PET-MAD-S 1.6 (machine-learned potential) predicts that Sc4IrCu2Al (space group R-3m) (remark: without LO-TO splitting) has a maximum zone-center phonon frequency (no LO-TO splitting) of 300 cm-1.
r2SCAN+D3(BJ) predicts that P(O) (site 4 of 4) in Ba3Sr4O7 (space group #71) (1-in-14 replacement) has a total spin moment per cell of 1 μB and a maximum spin magnetic moment on a single atom of 0.618 μB.
BEEF-vdW gives a neutral N interstitial in MoMnIr2 (space group P4/mmm) (32-atom cell) (remark: doubtful) a total spin moment per cell of 8.414 μB.
rVV10 gives Sn4GeSSe9 (space group P1) a unit-cell edge length a of 3.880 Å, a b lattice parameter of 9.023 Å and a c of 11.84 Å.
DFT-HSE06 predicts that AuCu3Al2(001) surface (space group #141) (t_film = 11.5 Å) (remark: doubtful: it includes the strain energy of another functional's geometry) has a surface energy per unit area of 1.66 J m⁻².
DFT-r2SCAN predicts that a neutral Rb vacancy (16-fold site) in Rb4Au2O (space group C2/m) (35-atom cell) has a total spin moment per cell of 1 μB and a maximum spin magnetic moment on a single atom of 0.098 μB.
DFT-PBEsol gives Hf4Pt4Zn3Cd (space group P-1) a volume of 17.1 Å³/atom.
r2SCAN+D3(BJ) predicts that an ultrathin sheet of TeSe2 (space group #5) (3-layer stack) has a hole eff. mass (directional harmonic avg.) of 0.357 m₀.
DFT-HSE06 gives Sc3AgIn2 (space group P4/mmm) a near-Fermi-level density of states (DOS, window half-width ≈ 0.2 eV) of 0.478 states/eV per atom.
DFT-HSE06 predicts that the (110) surface of FeCo4 (space group I4/m) (4.4 Å film) (remark: doubtful: the run may have ended in a false, metastable or unconverged electronic or spin state) has a net magnetic moment μ of 2.19 μB per atom.
DFT-HSE06 predicts that ordered BaN3Br0.5Cl0.5 (space group #6) has a volume of 20.3 Å³/atom.
PBEsol+DMFT predicts that ScNiCu (space group #107) has a largest paramagnetic-state d-shell local moment at long times of 0.102 μB, a largest equal-time local magnetic moment of any d shell of 0.977 μB and a quasiparticle mass enhancement of 1.175.
r2SCAN+D3(BJ)+SOC gives B(C) (site 1 of 2) in Hf4C3O (space group #65) (1-in-12 replacement) (remark: doubtful: it includes the strain energy of another functional's geometry) a ΔE_sub of 1.10 eV.
PET-OMat-S (machine-learned potential) gives Lu(Sc) (next to 4 Cu, 7 Ga and 4 Sc) in Sc3Cu2Ga3 (space group #63) (1-in-18 replacement) a ΔE_sub of -0.01 eV.
HSE12 gives a (100) slab of CaAl2Te4 (roughly 12 angstroms thick, using the ordered phase's crystallographic axes) an ionisation energy of 6.20 eV.
DFT-PBEsol gives Ni(Fe) in FeCo2AlC (space group #10) (1-in-6 replacement) a near-Fermi-level density of states (DOS, window half-width ≈ 0.4 eV) of 0.786 states/eV per atom, a spin polarization around the Fermi energy of -10.42 %, a total spin moment per cell of 3.715 μB and a maximum spin magnetic moment on a single atom of 0.503 μB.
DFT-r2SCAN gives ScNi3PtAu (space group R3m) a near-Fermi-level density of states (DOS, window half-width ≈ 0.4 eV) of 0.882 states/eV per atom, a Hill shear modulus of 80.09 GPa, an E_Hill of 209.9 GPa, a Poisson's ratio (Voigt–Reuss–Hill average) of 0.310, a longitudinal wave speed c_L in a polycrystal of 4.891 km s⁻¹ and a polycrystalline transverse sound velocity of 2.565 km s⁻¹.
DFT-PBEsol gives Ba2Pb2Hf3ZrO12 (space group P-4m2) a relative permittivity ε_r (electronic contribution, averaged over directions) of 5.817, a n_avg (long-wavelength limit, mean over directions) of 2.412 and an optical birefringence (extraordinary minus ordinary) of 0.000.
DFT-PBEsol gives U2Pt2In(100) surface (space group #136) (t_film = 14.8 Å) a ⟨d_NN⟩ of 2.721 Å, a film thickness (nucleus to nucleus) of 13.61 Å and a shortest interatomic distance d_min of 2.505 Å.
DFT-HSE06 predicts that S(N) (site 4 of 6) in AlB2N3 (space group #6) (1-in-36 replacement) (remark: doubtful: it includes the strain energy of another functional's geometry) has a ΔE_sub of 4.82 eV.
PET-OMat-S+D3(BJ) (machine-learned potential) predicts that Sb2S2Te (space group #166) has a lowest optical phonon frequency at Γ (imaginary shown as negative) of 66.62 cm-1.
PET-OMat-S (machine-learned potential) predicts that MnRh6Cd3In2 (space group #65) has an incompressibility of 138 GPa.
BLYP gives the (110) surface of RhNiZn2 (space group Fm-3m) (4.1 Å film) (remark: doubtful: it includes the strain energy of another functional's geometry) a surface energy per unit area of 1.29 J m⁻².
MGGAC gives Pb substituting for Ag in L12 Pt3Ag (space group Pm-3m) (1 in 8) a near-Fermi-level density of states (DOS, window half-width ≈ 0.4 eV) of 0.788 states/eV per atom.
revPBE0 predicts that Cd2Zn4STe5 (space group #8) has a calculated E_g of 2.38 eV.
r2SCAN+D4 gives Hg substituting for In in InGaZnO4 (space group R3m) (1 in 4) a total spin moment per cell of 1 μB and a maximum spin magnetic moment on a single atom of 0.178 μB.
DFT-r2SCAN predicts that the (11-20) surface of VCo2Si3 (space group R3m) (7.5 Å film) has a ⟨d_NN⟩ of 2.248 Å, a film thickness (nucleus to nucleus) of 5.640 Å and a shortest interatomic distance d_min of 2.214 Å.
DFT (LDA) predicts that neutral Sb(Ga) (next to 1 In, 1 P and 2 Sb) in In3Ga3P4Sb2 (space group #1) (36-atom supercell, referenced to the pure elements) (remark: doubtful: it includes the strain energy of another functional's geometry) has an E_f of 1.10 eV.
DFT-HSE06 gives the (010) surface of Y7Pd2S2 (space group Imm2) (22.3 Å film) (remark: doubtful: it includes the strain energy of another functional's geometry) a surface energy per unit area of 1.41 J m⁻².
DFT-PBEsol predicts that Au6Ag2Zn3 (space group #12) has a ΔH_f of -0.15 eV/atom.
vdW-DF-C09 predicts that CaCrO3(001) surface (space group #62) (t_film = 7.8 Å) (remark: not the ground state) has a WF of 4.64 eV.
DFT-HSE06 gives Ni6SnTeSe(100) surface (space group #107) (t_film = 5.6 Å) (remark: doubtful: the cells may differ in a second way, such as a distortion that only some of them made, so their differences needn't come from the stated change) a WF of 4.76 eV.